CHCHCHCHCHO adsorbed on Ir(111) was studied in rev-vdW-DF2 (remark: some starts fell apart, so it may be short-lived), where its shortest bond from adsorbate C to surface Ir equals 2.05 Å, its shortest bond from adsorbate O to surface Ir equals 2.01 Å, its longest C-C bond length within the adsorbate equals 1.51 Å and its C-O bond length within the adsorbate equals 1.36 Å.
Within rev-vdW-DF2, CH3CCHCCH3 adsorbed on Al/Ir-terminated IrAl(110) is found to have a shortest bond from adsorbate C to surface Ir of 2.02 Å and a longest C-C bond length within the adsorbate of 1.51 Å.